When the Mg-Pd-In compound MgPdIn [Pnma] is calculated with r2SCAN, the field gradient Vzz (Mg) is 1.79 ×10²¹ V/m², the field gradient's asymmetry (Mg) is 0.22, the quadrupole coupling size (Mg) is 8.59 MHz, the highest NQR line (Mg) is 2.55 MHz, the field gradient Vzz (Pd) is 2.95 ×10²¹ V/m² and the field gradient's asymmetry (Pd) is 0.55.

We ran r2SCAN on the Zr-Au-Zn compound Zr<sub>3</sub>AuZn<sub>2</sub> [P4/mmm] and found that its permittivity at 633 nm (ε1) is -2.6 and its permittivity at 633 nm (ε2) is 24.